TiPd2Zn (I4/mmm); r2SCAN meta-GGA; density: 9.30 g/cm³; energy above competing phases: -22 meV/atom; cohesive energy: 4.21 eV/atom; states at Fermi level: 0.31 per eV per atom